Computed values

## aminated m-HfO2(001) (3.8 μ-NH2 nm⁻², 3.8 μ-OH nm⁻²), surface Hf atom (bonded to 5 O and N, and to S of the adsorbate; 1.2 Å below the adsorbate-free surface's top heavy atom) beside intact adsorbed EtSH, θ = 0.95 nm⁻²
HSE06 ΔSCF on r²SCAN+rVV10 geometries results
remark: its lab check passed, but had no case like this; the surface is metastable, as it has a lower form; less sure for a transition metal in a compound
binding energy offset of the hafnium 4f7/2 photoemission peak from the substrate's own peak: -0.20 eV